DFT results

Task: estimate the r²SCAN+D3(BJ) result for a neutral missing oxygen atom (site 1 of 7) in Cu₃Ge₅K₂O₁₄ (P1̄) (48-atom cell).
Answer: total magnetic moment per cell 6 Bohr magnetons and largest atomic spin magnetic moment 0.692 Bohr magnetons

Task: estimate the r2SCAN result for the (100) surface of MnCo5Ga2 (I4/mmm) (10.0 Å film).
Answer: vacuum work function 4.81 eV

Task: estimate the M06-SX result for HgMg₃STe₄Zn (Cm).
Answer: calculated band gap 1.10 eV

Task: estimate the HSE12 result for a slab model of the (001) surface of AsIrSb (about 9 Å thick (on the ordered crystal's own axes)).
Answer: vacuum work function 4.73 eV

Task: estimate the r2SCAN result for Co₄Fe₅Ni(110) (P4/m) (8.8 Å film).
Answer: surface energy σ 2.88 J/m²

Task: estimate the HSE06 result for Bi₂Li₄Sr(112̄0) (R3̄m) (9.5 Å film).
Answer: surface energy σ 0.60 J/m²

Task: estimate the r2SCAN result for N substituting for O (site 3 of 4) in Ti6O7 (C2/m) (1 in 14).
Answer: D(E) averaged from about 0.4 eV below to about 0.4 eV above E_F 0.407 states/eV per atom

Q: What does LDA give for Cu₇GaSi₂(100) (I4/mmm) (4.0 Å film)?
A: The D(E) averaged from about 0.2 eV below to about 0.2 eV above E_F is 0.316 states/eV per atom.

Q: What does PBEsol give for a neutral Pd-on-Ti antisite in ScTiPd6 (P4/mmm) (32-atom cell, from the pure elements) (remark: doubtful)?
A: The ΔE_f is 3.13 eV.

Task: estimate the r2SCAN result for tantalum substituting for calcium in CaRh₂ (Fd3̄m) (1 in 8) (remark: doubtful).
Answer: substitutional energy 0.88 eV

Task: estimate the r²SCAN+SOC result for Ca6Si2NF (Fm-3m).
Answer: volume 21.6 A^3/atom

Task: estimate the v2-sregTM result for gold substituting for silver (4-fold site) in Ag₆O₈SSi (I4₁/amd) (1 in 12) (remark: doubtful: the k-points may have missed a band edge, or a crossing of bands).
Answer: calculated HOMO-LUMO gap 0.123 eV

Q: What does HSE06 give for a slab model of the (112̄0) surface of InNZr₂ (about 10 Å thick (on the ordered crystal's own axes))?
A: The calculated band gap is 0.00 eV.

Q: What does PET-OMat-S (machine-learned potential) give for Ga₂N₂Nb₃Ta₃ (Cm)?
A: The polycrystalline transverse sound velocity is 2.639 km s⁻¹ and the Θ_D (elastic) is 359.0 K.

Task: estimate the HSE06 result for Ni₂PdTi₃ (P4/mmm).
Answer: calculated band gap 0.00 eV

Task: estimate the r2SCAN result for arsenic substituting for sulfur (site 5 of 6) in Cd₂Hg₃S₆Zn (P3m1) (1 in 24) (remark: doubtful: the moment doesn't fit the electron count, so bands are partly filled on this k-mesh).
Answer: total magnetic moment per cell 0.778 Bohr magnetons and largest atomic spin magnetic moment 0.245 Bohr magnetons